Computed values

formula, space group, system, theory, remark, result
amorphous SiO2 functionalized with 4.1 Si-CH3 groups per square nanometer, -, "reaction Mo(CO)6 → MoC6O6(CH3)* (in which the surface's Si-C bond parts, with what it took from the surface in brackets), 1.45 nm² cell", optB88-vdW//r2SCAN+rVV10, not checked against measurements; may include the release of crowding strain; one patch of a glass that a learned potential made; the slab may have a lower form, energy of the adsorbed products relative to the separated reactants -0.07 eV
amorphous InGaZnO4 surface at a coverage of 6.9 OH per nm², -, "Cl atom (bonded to Si; Cl-Si 2.15 Å) of intact adsorbed SiHCl3, coverage 0.86 per nm²", r2SCAN on r2SCAN+rVV10 geometries, "one small patch, and a learned potential made the glass; the surface is metastable, as it has a lower form; at best metastable, as a reacted form is lower; a bond of the surface opens", net Bader charge of the chlorine atom in the ground state -0.76 e; atoms-in-molecules (AIM) charge on Cl with the core vacancy present and its charge counted 0.01 e; increase in the adsorbate's Bader electron population with the core hole (an overestimate of the charge transfer) 0.17
HfO2, Pca21, "interstitial H, net spin 0 μB at charge +1 and 1 μB at charge 0", HISS, one charge is never the lowest (negative U), total mass-weighted distortion ΔQ (+1/0) 2.74 amu^½ Å; maximum displacement of any atom between the q = +1 and q = 0 geometries 0.45 Å
BH2 adsorbed on Br-precovered Mo(110) with 6.2 Br atoms per nm², -, 1.12 nm² cell, rev-vdW-DF2, -, q_Bader(ads) -0.59 e; ΔWF on adsorption 0.08 eV; highest unscaled harmonic adsorbate frequency ω_max 2524 cm-1